Simulation summary

formula & space group & case & theory & result \\
\hline
orthorhombic Al$_3$BAs$_3$Sb & Amm2, #38 & under uniaxial strain of -3% in the [001] direction, other dimensions fixed & mTASK & computed minimum direct band gap 1.583 eV \\
orthorhombic RbNaMgCdBi$_2$ & Pmm2, #25 & - & LDA & cell volume per atom 31.4 A^3/atom \\